[r2SCAN-D4//ωB97X-D3(BJ)] dissociative electron attachment to gas-phase BH(NH2)2 yielding H⁻ and B(NH2)2 (remark: not checked against measurements): thermochemical threshold energy at 0 K = 3.65 eV
[ωB97M-V//ωB97X-D3(BJ)] the gas-phase dissociative ionization e⁻ + YCl3(PH3) → YCl2(PH3)⁺ + Cl + 2 e⁻ (remark: not checked against measurements): thermochemical threshold energy at 0 K = 11.31 eV
[PBE0-D3(BJ)//ωB97X-D3(BJ)] I⁻ + GeI2⁺ ion-pair channel of gas-phase GeI3 under electron impact (remark: not checked against measurements): thermochemical threshold energy at 0 K = 7.10 eV
[PBE0-D3(BJ)//ωB97X-D3(BJ)] the gas-phase dissociative ionization e⁻ + InCl(OH) → In(OH)⁺ + Cl + 2 e⁻ (remark: not checked against measurements): thermochemical threshold energy at 0 K = 11.04 eV
[PBE0-D3(BJ)//ωB97X-D3(BJ)] gas-phase dissociative electron attachment e⁻ + PtMe(cod) → Pt(cod)⁻ + CH3, cod: 1,5-cyclooctadiene (remark: not checked against measurements): thermochemical threshold energy at 0 K = 2.04 eV
[CCSD(T)//ωB97X-D3(BJ)] gas-phase dissociative ionization e⁻ + In(OiPr) → In⁺ + OiPr + 2 e⁻ (remark: not checked against measurements): thermochemical threshold energy at 0 K = 9.33 eV
[PBE0-D3(BJ)//ωB97X-D3(BJ)] dissociative electron attachment to gas-phase SnF2(NH2) yielding F⁻ and SnF(NH2) (remark: not checked against measurements): thermochemical threshold energy at 0 K = -0.29 eV
[r2SCAN-D4//ωB97X-D3(BJ)] the gas-phase dissociative ionization e⁻ + GeCl3(O2CH) → GeCl3⁺ + O2CH + 2 e⁻ (remark: not checked against measurements): thermochemical threshold energy at 0 K = 12.00 eV
[PBE0-D3(BJ)//ωB97X-D3(BJ)] gas-phase dissociative electron attachment e⁻ + InMe(OiPr) → InMe⁻ + OiPr (remark: not checked against measurements): thermochemical threshold energy at 0 K = 1.65 eV
[PBE0-D3(BJ)//ωB97X-D3(BJ)] CoF3⁺ formation from gas-phase CoF4 (e⁻ + CoF4 → CoF3⁺ + F + 2e⁻) (remark: not checked against measurements; a ground state's spin is unsure): thermochemical threshold energy at 0 K = 14.75 eV
[r2SCAN-D4//ωB97X-D3(BJ)] the gas-phase dissociative ionization e⁻ + SF2Br → SF2 + Br⁺ + 2 e⁻ (remark: not checked against measurements): thermochemical threshold energy at 0 K = 12.88 eV
[PBE0-D3(BJ)//ωB97X-D3(BJ)] CO⁺ + MoCl(CO)3 + 2e⁻ fragmentation channel of gas-phase MoCl(CO)4 under electron impact (remark: not checked against measurements): thermochemical threshold energy at 0 K = 15.11 eV